formula	system	theory	remark	initial-state O 1s binding-energy shift (relative to its element's mean in the defect-free film) [eV]	initial-state O 1s binding-energy shift (relative to the same atom without the defect) [eV]
amorphous In-Ga-Zn-O (In:Ga:Zn = 4:2:3)	O atom (bonded to 3 In; 3.10 Å from the defect) at interstitial H (charge -1; as H on metal; nearest metals In at 1.9 Å, In at 2.1 Å, In at 3.0 Å, Zn at 3.3 Å and Ga at 3.6 Å)	r2SCAN	not checked against measurements; a learned potential made the glass; usually not the lowest form at this charge; without the cell's charged background, about 0.2 eV higher per unit of positive charge; with the core hole its sign may differ	-0.73	-0.13
amorphous In-Ga-Zn oxide (In:Ga:Zn = 5:1:3)	O atom (neighbours Ga at 1.83 Å (which has 5 O), In at 2.10 Å (5 O), In at 2.16 Å (4 O); 3.34 Å from the defect) at an O vacancy (charge 0; the missing O was bonded to 3 In and 1 Zn; nearest metals In at 1.7 Å, In at 1.8 Å, In at 2.7 Å, Zn at 2.7 Å and In at 3.6 Å)	r2SCAN	not checked against measurements; a learned potential made the glass; with the core hole its sign may differ	-0.33	-0.22
amorphous InGaZnO4 (cooled at 3 K/ps)	O atom (bonded to 1 In, 1 Ga and 1 Zn; 2.60 Å from the defect) at an O vacancy holding two H (charge +2; as one H on metal and a hydroxyl; the missing O was bonded to 3 Ga; nearest metals Ga at 1.6 Å, Ga at 2.1 Å, Ga at 2.7 Å, Ga at 2.9 Å and In at 3.4 Å)	r2SCAN	not checked against measurements; a learned potential made the glass; includes a lasting rearrangement of the glass; without the cell's charged background, about 0.2 eV higher per unit of positive charge; with the core hole its sign may differ	0.00	-0.18
amorphous In-Ga-Zn-O (In:Ga:Zn = 3:2:1)	O atom (bonded to 2 Ga; 3.73 Å from the defect) at an O vacancy holding one H (charge +1; as H on metal; the missing O was bonded to 2 In, 1 Ga and 1 Zn; nearest metals Ga at 1.9 Å, Zn at 2.5 Å, In at 2.7 Å, In at 3.1 Å and In at 3.6 Å)	r2SCAN	not checked against measurements; a learned potential made the glass; without the cell's charged background, about 0.2 eV higher per unit of positive charge; with the core hole its sign may differ	0.20	0.21
amorphous In-Ga-Zn-O (In:Ga:Zn = 2:3:1)	O atom (bonded to 1 In and 2 Ga; 3.31 Å from the defect) at interstitial H (charge -1; as a hydroxyl; nearest metals Ga at 2.5 Å, Ga at 2.7 Å, In at 2.8 Å, In at 3.0 Å and Ga at 3.2 Å)	r2SCAN	not checked against measurements; a learned potential made the glass; it may ionize in a larger cell; metals trap two of the electrons, and in HSE06 such forms are almost never as stable as charge +1; without the cell's charged background, about 0.2 eV higher per unit of positive charge; with the core hole its sign may differ	0.16	-0.09
amorphous indium zinc oxide with an atomic In:Zn ratio of 1:3	O atom (bonded to 2 In and 2 Zn; 3.22 Å from the defect) at an O vacancy holding one H (charge +1; as H on metal; the missing O was bonded to 1 In and 3 Zn; nearest metals Zn at 1.9 Å, In at 2.1 Å, Zn at 2.3 Å, Zn at 2.8 Å and Zn at 3.2 Å)	r2SCAN	not checked against measurements; a learned potential made the glass; without the cell's charged background, about 0.2 eV higher per unit of positive charge; with the core hole its sign may differ	0.27	0.28
amorphous In-Ga-Zn-O (In:Ga:Zn = 3:1:2)	O atom (bonded to 3 In and 1 Ga; to 2 In and 1 Zn without the defect; 3.95 Å from the defect) at interstitial H (charge -1; as a hydroxyl; nearest metals In at 2.6 Å, In at 2.7 Å, In at 3.0 Å, In at 3.0 Å and In at 3.1 Å)	r2SCAN	not checked against measurements; a learned potential made the glass; the structure isn't a minimum in HSE06; it may ionize in a larger cell; metals trap two of the electrons, and in HSE06 such forms are almost never as stable as charge +1; includes a lasting rearrangement of the glass; without the cell's charged background, about 0.2 eV higher per unit of positive charge; with the core hole its sign may differ	-0.45	0.48
amorphous In-Ga-Zn-O (In:Ga:Zn = 2:1:1)	O atom (bonded to 1 In and 3 Zn; to 1 In and 4 Zn without the defect; 3.70 Å from the defect) at interstitial H (charge -1; as a hydroxyl; nearest metals In at 2.5 Å, Zn at 2.6 Å, Ga at 2.6 Å, In at 2.6 Å and In at 3.0 Å)	r2SCAN	not checked against measurements; a learned potential made the glass; it may ionize in a larger cell; metals trap two of the electrons, and in HSE06 such forms are almost never as stable as charge +1; includes a lasting rearrangement of the glass; without the cell's charged background, about 0.2 eV higher per unit of positive charge; with the core hole its sign may differ	-0.20	-0.09